formula & space group & system & theory & remark & result \\
\hline
Nb$_2$RuAg & P4/mmm & on the lattice of Nb2RuCu & vdW-DF2 & - & density of electronic states g(E) within roughly 0.2 eV on either side of the Fermi level 0.934 states/eV per atom; avg. Fermi velocity v$_F$ 2.835 10⁵ m/s \\
CaF2-type NiSi$_2$ & - & +1.2% biaxial strain in the (001) plane & GGA-PBE & - & density of electronic states g(E) within roughly 0.2 eV on either side of the Fermi level 0.306 states/eV per atom; avg. Fermi velocity v$_F$ 6.810 10⁵ m/s; strain energy E$_s$ 1.467 meV/atom; mean in-plane stress σ$_∥$ (positive = tensile) 1.579 GPa \\
Li$_6$CSe & P$\bar{6}$m2 & on the lattice of Li6CS & GGA-PBE & - & density of electronic states g(E) within roughly 0.2 eV on either side of the Fermi level 0.106 states/eV per atom \\
AlB2-type LuB$_2$ & - & - & PBE+rVV10L & - & density of electronic states g(E) within roughly 0.2 eV on either side of the Fermi level 0.287 states/eV per atom; avg. Fermi velocity v$_F$ 6.894 10⁵ m/s \\
IrPtAgAl & P4mm & on the lattice of CoPtAgAl & WC & - & density of electronic states g(E) within roughly 0.2 eV on either side of the Fermi level 0.545 states/eV per atom; avg. Fermi velocity v$_F$ 5.098 10⁵ m/s \\
MoCrSi2 & P21 & -2.4% biaxial strain in the (001) plane, other dimensions held & r²SCAN & - & density of electronic states g(E) within roughly 0.2 eV on either side of the Fermi level 0.521 states/eV per atom; DOS spin polarization near E$_F$ 14.79 % \\
CoAuGa$_2$Al$_2$ & R$\bar{3}$m & - & GGA-PBEsol & - & density of electronic states g(E) within roughly 0.2 eV on either side of the Fermi level 0.509 states/eV per atom \\
Nb$_2$SiAs & P6$_3$/mmc & - & GGA-PBE & - & density of electronic states g(E) within roughly 0.2 eV on either side of the Fermi level 0.416 states/eV per atom \\
ordered VTe$_{1.5}$S$_{0.5}$ & - & two-dimensional structure & LDA & - & density of electronic states g(E) within roughly 0.2 eV on either side of the Fermi level 0.833 states/eV per atom; DOS spin polarization near E$_F$ -13.42 %; maximum local spin moment 0.574 Bohr magnetons \\
L21 Ni$_2$MnSn & - & -2.25% biaxial strain in the (111) plane & GGA-PBE & - & density of electronic states g(E) within roughly 0.2 eV on either side of the Fermi level 0.619 states/eV per atom; avg. Fermi velocity v$_F$ 4.609 10⁵ m/s; DOS spin polarization near E$_F$ -28.69 %; maximum local spin moment 3.786 Bohr magnetons \\
AsTe & P6$_3$/mmc & started as NiAs type & r²SCAN & - & density of electronic states g(E) within roughly 0.2 eV on either side of the Fermi level 0.551 states/eV per atom; avg. Fermi velocity v$_F$ 9.110 10⁵ m/s \\
Fe$_4$CoPtNi$_2$ & P4mm & - & GGA-PBE & - & density of electronic states g(E) within roughly 0.2 eV on either side of the Fermi level 1.126 states/eV per atom; DOS spin polarization near E$_F$ -74.71 %; maximum local spin moment 2.881 Bohr magnetons \\
CuIn & R-3m & - & WC & - & density of electronic states g(E) within roughly 0.2 eV on either side of the Fermi level 0.407 states/eV per atom; avg. Fermi velocity v$_F$ 10.94 10⁵ m/s \\
Cd & R-3m & - & PBEsol+D3(BJ) & - & density of electronic states g(E) within roughly 0.2 eV on either side of the Fermi level 0.330 states/eV per atom; avg. Fermi velocity v$_F$ 13.90 10⁵ m/s \\
Co$_3$Pd$_2$Ni$_2$ & R3m & - & GGA-PBEsol & - & density of electronic states g(E) within roughly 0.2 eV on either side of the Fermi level 1.349 states/eV per atom; DOS spin polarization near E$_F$ -72.71 %; maximum local spin moment 1.812 Bohr magnetons \\
AgSn & P4/mmm & - & RPBE & - & density of electronic states g(E) within roughly 0.2 eV on either side of the Fermi level 0.362 states/eV per atom; avg. Fermi velocity v$_F$ 12.02 10⁵ m/s \\
LaVZn2 & P4/mmm & - & WC & not the ground state; doubtful & density of electronic states g(E) within roughly 0.2 eV on either side of the Fermi level 0.984 states/eV per atom \\
CsCl-type NiAl & - & +2% uniaxial strain along [111], other dimensions held & PW91 & - & density of electronic states g(E) within roughly 0.2 eV on either side of the Fermi level 0.428 states/eV per atom; avg. Fermi velocity v$_F$ 6.928 10⁵ m/s; strain energy E$_s$ 4.452 meV/atom; uniaxial stress (+ tensile, − compressive) 5.721 GPa \\
CoFeNi$_2$ & P4mm & +1% uniaxial strain along [001] & GGA-PBE & - & density of electronic states g(E) within roughly 0.2 eV on either side of the Fermi level 0.997 states/eV per atom; avg. Fermi velocity v$_F$ 2.882 10⁵ m/s; DOS spin polarization near E$_F$ -65.35 %; maximum local spin moment 2.616 Bohr magnetons; strain energy E$_s$ 0.506 meV/atom; uniaxial stress (+ tensile, − compressive) 1.702 GPa \\
FeCo$_2$NiB$_2$ & Fmm2 & -1% biaxial strain in the (100) plane & GGA-PBE & - & density of electronic states g(E) within roughly 0.2 eV on either side of the Fermi level 0.979 states/eV per atom; DOS spin polarization near E$_F$ -48.19 %; maximum local spin moment 1.859 Bohr magnetons \\
SbTe4 & P4/mcc & - & r²SCAN & doubtful & density of electronic states g(E) within roughly 0.2 eV on either side of the Fermi level 0.325 states/eV per atom \\
4H-Au & P63/mmc & started as P63/mmc & RPBE & - & density of electronic states g(E) within roughly 0.2 eV on either side of the Fermi level 0.288 states/eV per atom; avg. Fermi velocity v$_F$ 13.59 10⁵ m/s; E − E$_{fcc}$ -0.26 meV/atom \\
rutile VO$_2$ & P4$_2$/mnm & - & revTPSS & - & density of electronic states g(E) within roughly 0.2 eV on either side of the Fermi level 0.479 states/eV per atom; DOS spin polarization near E$_F$ 99.82 %; maximum local spin moment 1.068 Bohr magnetons \\
Ca$_3$TiCAs$_2$ & P$\bar{6}$m2 & at 2 GPa & optB88-vdW & not the ground state & density of electronic states g(E) within roughly 0.2 eV on either side of the Fermi level 0.577 states/eV per atom; DOS spin polarization near E$_F$ 4.83 %; maximum local spin moment 0.673 Bohr magnetons \\